scalar-relativistic MP2 predicts that an isolated system of one neutral phosphorus atom and one neutral cadmium atom (lowest electronic state found, relative to the separated-atom limit) (remark: not checked against measurements; less sure, as one determinant describes the pair poorly) has a pair interaction energy at an interatomic distance of 0.6 Å of 773.7 eV.
r2SCAN+rVV10 gives a 6-atom tungsten nucleus on the clean AlN(10-10) surface (most stable cluster geometry obtained, surface reaction not included) (remark: this method missed its lab check; a larger cell may hold a lower, longer shape; the flat form isn't level) an Eb = [n E_adatom/slab − E_cluster/slab − (n − 1) E_slab]/n of 2.47 eV, an adatom detachment energy (one atom, final state an isolated adatom) of 3.43 eV, an E_f/atom, referenced to the bulk metal of 2.60 eV, an Eb/n relative to isolated gas-phase atoms (positive = bound) of 5.75 eV, a splitting energy into 4-atom + 2-atom adsorbed clusters of 3.77 eV and a splitting energy into 3-atom + 3-atom adsorbed clusters of 3.64 eV.
transition-state theory on r2SCAN+rVV10 predicts that the reaction Ta(NtBu)(NMe2)3 → Ta(NtBu)(NMe2)2* + NMe2* (Ta(NtBu)(NMe2)3 = (tert-butylimido)tris(dimethylamido)tantalum) at a full inhibitor layer of (dimethylamino)trimethylsilane (bound by SiMe3(NMe2) → SiC5H14N* + ½ H2; 1.9 per nm²), less one molecule per cell, on bare Ru(0001) (1.57 nm² cell, gas at 10 Pa) (remark: not checked against measurements; an unconfirmed saddle; the product can fall back, so it assumes a further step that takes 1 s; with estimated vibrations) has a common logarithm of the net per-site reaction rate in s⁻¹ at 150 °C, competition from other reactions ignored of -1.1, a common logarithm of the net per-site reaction rate in s⁻¹ at 250 °C, competition from other reactions ignored of -0.8 and a common logarithm of the net per-site reaction rate in s⁻¹ at 350 °C, competition from other reactions ignored of -0.6.
PBEsol predicts that Ti-substituted Pca2₁ Hf0.5Zr0.5O2, 12.5% of cation sites ((001) film, in-plane biaxial strain 0%, a single quasi-random Hf14Zr14Ti4O64 configuration) (remark: not checked against measurements) has a mean static k value at fixed strain of 29.2, a static relative permittivity εr along the film normal at constant strain of 30.9, a direction-averaged optical permittivity of 5.61, an εa at fixed strain (static, long axis) of 24.5, a static dielectric constant along b at fixed strain of 32.2 and a static relative permittivity εr along the polar c-axis at constant strain of 30.9.
rev-vdW-DF2 gives PH/RuSi(110) (CsCl-type, Ru/Si-terminated) a net charge of the adsorbed species by Bader analysis of -0.54 e, a ΔWF on adsorption, 0.97 nm² per adsorbate of -0.05 eV and a maximum harmonic vibrational wavenumber of the adsorbate of 1427 cm⁻¹.
rev-vdW-DF2 gives formation of cyclo[C(CH2)CCHCHCH]* and H* from cyclo[C(CH2)CHCHCHCH]* on the Al3Sc(111) facet with Al/Sc termination (remark: this method missed its lab check) a barrier height from the adsorbed reactant to the transition state of 1.52 eV and a transition-state energy relative to the gas-phase reactant of -0.97 eV.
r2SCAN+rVV10 gives an inhibitor layer of butanal (bound by butanal → C4H7O* + ½ H2) on bare Co(0001) (1.47 nm² cell, 0.7 molecules per nm²) a mean d_C-Co at the adsorbate-surface interface of 2.07 Å, a mean d_O-Co at the adsorbate-surface interface of 2.07 Å, a mean Q_Bader of a molecule's largest adsorbed fragment of -0.57 e and a difference in cell dipole moment, inhibited minus uninhibited surface (positive if its positive end points outward) of 0.39 e Å.
scalar-relativistic CCSD(T) predicts that the Bi–Bi pair (neutral atoms, isolated) (lowest electronic state found, relative to the separated-atom limit) (remark: not checked against measurements; lacks spin-orbit coupling, which matters here) has a pair interaction energy at an interatomic distance of 1.2 Å of 195.1 eV, a pair interaction energy at an interatomic distance of 1.3 Å of 127.5 eV, a pair interaction energy at an interatomic distance of 1.4 Å of 83.93 eV, a pair interaction energy at an interatomic distance of 1.5 Å of 55.46 eV, a pair interaction energy at an interatomic distance of 1.6 Å of 36.52 eV and a pair interaction energy at an interatomic distance of 1.8 Å of 15.01 eV.